{"compound": "MgMnMo2N4", "space_group": "P-3m1", "system": "(11-20) surface, 5.7 Å film", "method": "DFT (PBEsol)", "average DOS within approximately ±0.2 eV of the Fermi level [states/eV per atom]": 0.569, "spin polarization near the Fermi level [%]": -26.27}